Simulation summary

According to PBEsol on HSE06 geometries, As on N's site in wurtzite AlN (space group P63mc) (charge +1, spin 1/2, about C3v symmetry, nucleus: Al with 4 N at 1.90 to 1.91 Å, 3.13 Å from the atom with the most spin) has a ²⁷Al quadrupolar coupling constant of 1.14 MHz and an atomic spin population (Voronoi partitioning) of 0.005 electrons.
At the HSE06 hybrid DFT level, a vacancy of Al next to interstitial H in α-Al2O3 (space group R-3c) (charge -1, spin 1/2, about C1 symmetry, nucleus: Al with 6 O at 1.82 to 1.98 Å, 1.93 Å from the atom with the most spin) shows a ²⁷Al quadrupolar coupling constant of 3.15 MHz, a η of 0.64, an atomic spin population (Voronoi partitioning) of -0.006 electrons, a spin-up minus spin-down s occupation in the atom's PAW sphere of -0.003 electrons, a p-orbital spin population in the atom's PAW sphere of -0.004 electrons and a d-orbital spin population in the atom's PAW sphere of -0.001 electrons.